Computed values

r²SCAN, against HSE06's band edges gives the hydrogen interstitial in zinc blende InSb a formation energy of H_i⁺ at the VBM of 1.34 eV.
r²SCAN+rVV10, against HSE06's band edges gives the hydrogen interstitial in Bi2Te3 [C2/m, no. 12] a formation energy of H_i⁺ at the VBM of 0.69 eV.
r²SCAN, against HSE06's band edges gives interstitial H in Cu2HgSnTeS3 [Cm] a formation energy of H_i⁺ at the VBM of 0.85 eV.
the study of a defect (r²SCAN+rVV10, against HSE06's band edges) predicts that the hydrogen interstitial in AuErBaTe3 [Cmcm, no. 63] has a formation energy of H_i⁺ at the VBM of 1.39 eV and a ΔEf of the defect at midgap under optimal growth conditions for its formation of 1.77 eV.
r²SCAN, against HSE06's band edges gives the hydrogen interstitial in cubic TiSrO3 a formation energy of H_i⁺ at the VBM of -1.30 eV.
r²SCAN, against HSE06's band edges predicts that the hydrogen interstitial in Ag6SiO8S [I4_1/amd, no. 141] has a formation energy of H_i⁺ at the VBM of 0.04 eV.
r²SCAN, against HSE06's band edges gives the hydrogen interstitial in PtS [P4_2/m, no. 84] a formation energy of H_i⁺ at the VBM of -0.12 eV.
r²SCAN+rVV10, against HSE06's band edges gives the hydrogen interstitial in Cu2SiTe3 [Cc, no. 9] a formation energy of H_i⁺ at the VBM of 1.63 eV.
r²SCAN, against HSE06's band edges gives the hydrogen interstitial in imiterite HgAg2S2 a formation energy of H_i⁺ at the VBM of -0.08 eV.